crystal  space group  system  method  computed energy band gap [eV]  measured
InP  -  (100) film, about 14 Å thick  vdW-DF3-opt2  0.95  -
ordered PtSe0.25S1.75  Pm  -  TM  0.81  -
(010) BeZnTe2 surface  Cm  10.3 Å thin film  PBEsol+D3(BJ)  2.05  -
(110) Mg3Y2 surface  P4/mmm  10.5 Å thin film  HSEsol  0.00  -
(110) ScCu2Al surface  Fm-3m  8.7 Å thin film  DFT-HSE06  0.00  -
LiCaCoH6  F-43m  -  TASK  2.73  -
AgSnMnTe3  P21/m  -  HISS  0.00  -
Ti3Cu2Al4  C2/m  -  HLE17  0.00  -
Ag2Tl2S3Se  P1  -  DFT-HSE06  0.34  -
(010) ordered Sn0.5Ge0.25Si0.25 surface  P21/m  8.6 Å thick hydrogen-passivated film  DFT-HSE06  1.66  -
(010) MgCdHgTe3 surface  Cm  4.6 Å thin film  DFT-PBEsol  1.97  -
(110) Cs3IrH6 surface  Fm-3m  12.7 Å thin film  DFT-HSE06  2.66  -
TlTaF6  R-3m  -  MS1  5.32  -
TiSnTaS6  Cm  -  r²SCAN+D3(BJ)  0.00  -
(010) Nb11Mo surface  Cmmm  20.8 Å thin film  DFT-HSE06  0.00  -
MgCdS2  P-4m2  -  HISS  3.50  -
(110) La4SbSe2S surface  Imma  15.2 Å thin film  HISS  0.00  -
MgAg2Cu  Fm-3m  (110) surface, 6.7 Å film  SOGGA  0.00  -
IrCo4  I4/mmm  (101) surface, 7.6 Å film  DFT-HSE06  0.00  -
SrCaGa2  Amm2  -  DFT-HSE06  0.00  -
(110) Ta3Cr surface  P4/mmm  6.7 Å thin film  DFT-HSE06  0.00  -
Ti2Rh6B  Fm-3m  -  HISS  0.00  -
LiCu2TaSe4  P-42m  -  DFT-HSE06  2.45  -
antimony sesquioxide (Sb2O3)  Pccn  (001) surface, 5.4 Å thin film  HSE06@PBE  1.35  bulk Sb2O3 (orthorhombic, Pccn): optical gap = 3.3 eV